Crystal, Method, Remark, Segregation energy from its most stable site in bulk Rh (negative if bound) [eV]
oxygen grain-boundary diffusion along the CSL Σ5 (210)[001] symmetric tilt boundary in face-centred cubic rhodium, DFT-r2SCAN, this method missed its lab check, -1.49